DFT results

orthorhombic Nb₇O₈ (space group Cmmm) by r²SCANh => density 6.98 g/cm³, energy above competing phases 5 meV/atom
monoclinic MgBe₄Se₅ (space group P2₁) by r²SCAN+rVV10 => density 4.05 g/cm³, cohesive energy 4.10 eV/atom